DFT results

Within r2SCAN ΔSCF on r2SCAN+rVV10 geometries, an N atom (bonded to H, and to 3 Ru of the surface) of intact adsorbed NH on Ru(0001), with a full layer of H in fcc hollows (coverage 0.99 per nm²) (remark: at best metastable, as a reacted form is lower; a bond of the surface opens) is found to have an EB(N 1s) (EF = 0, calibrated to one experimental line) of 397.41 eV.
Within PBEsol ΔSCF on r2SCAN+rVV10 geometries, an N atom (bonded to 2 C and Zr, and to Si of the surface) of intact adsorbed ZrCp(NMe2)3 on amorphous Si3N4 with 4.3 NH2 and 4.3 NH per nm² (coverage 0.86 per nm²) (remark: its lab check passed, but had no case like this; one small patch, and a learned potential made the glass; the surface is metastable, as it has a lower form; partly dissociated, with a bond stretched by over 18%; a bond of the surface opens) is found to have an EB(N 1s) (adsorbate-free surface E_vac = 0, calibrated to one experimental line) of 403.53 eV and a XPS chemical shift of N 1s from the substrate component of 2.37 eV.
Within r2SCAN ΔSCF on r2SCAN+rVV10 geometries, an N atom (in C10H23MoN3; bonded to 2 C and Mo) of the adsorbed product of the step O-Mo(NtBu)2(NMe2)* + O → O-Mo(NtBu)2(NMeCH2)* + OH (earlier: Mo(NtBu)2(NMe2)2 binds at O-H and loses NMe2 as HNMe2) on α-cristobalite SiO₂(101) surface with 4.9 single silanol groups per nm² (adsorption density 0.61 nm⁻²) (remark: its lab check passed, but had no case like this; the product may have lower forms) is found to have an EB(N 1s) (adsorbate-free surface E_vac = 0, calibrated to one experimental line) of 405.00 eV.
An N atom (bonded to 2 C and Si, and to Hf of the surface; one of 2 alike) of intact adsorbed SiMe2(NMe2)2 on clean monoclinic HfO₂(1̄11) slab (adsorption density 0.76 nm⁻²) was studied in PBEsol ΔSCF on r2SCAN+rVV10 geometries (remark: its lab check passed, but had no case like this; at best metastable, as a reacted form is lower), where its EB(N 1s) (adsorbate-free surface E_vac = 0, calibrated to one experimental line) equals 404.64 eV.